formula	method	conduction-band effective mass [mₑ]
orthorhombic GeS	rSCAN	0.27